Formula	Space group	System	Functional	Theoretical E_gap [eV]
CaPd4O8	R-3m	on the lattice of CaNi4O8	MS0	0.00
PdAu₃Ga₆	P3m1, No. 156	at 16 GPa	MS-PBEl	0.00
O3-lithium chromium oxide	-	spins alternating (11-20) planes	PBEsol+U	3.06
C₁₃H₆Cl₂N₃O₂	P2₁/c, No. 14	-1.5% biaxial strain in the (001) plane	HSE06+D3	1.20
UCoSn₅	P4/mmm, No. 123	-	HSEsol	0.00
Al₈AsP₃Sb₄	C2, No. 5	-	SOGGA11	0.80
Hf₆CSb	R3̄, No. 148	-	SCAN+rVV10	0.00
PdIrSi₂	P4mm, No. 99	-	HSE06	0.00